Computed values

Task: estimate the r2SCAN+rVV10 result for Ba₂Ag₂Te₃ [R3̄m, no. 166].
Answer: net magnetization 0.00 μB per atom

Task: estimate the r2SCAN+rVV10 result for Rb₂Zr₃Se₅ [P3̄m1, no. 164].
Answer: ΔHf -1.52 eV per atom